Calculated properties

When AuKO2Tl2 in Pnnm is calculated with PBE with spin-orbit coupling, the E_inv (PBE, < 0 if inverted) is 0.46 eV.